According to rev-vdW-DF2, the reaction Ta((CH3)3CN)(N(CH3)2)2N* → Ta((CH3)3CN)(N(CH3)2)N* + N(CH3)2* on N-terminated ε-TaN(10-11) has a Ta-N distance in the transition state (breaking bond) of 3.05 Å, a magnitude of the transition state's imaginary frequency (rigid slab) of 53 cm-1, a net Bader charge on the adsorbate in the transition state of -1.21 e and a zero-point correction to the forward barrier of 0.03 eV.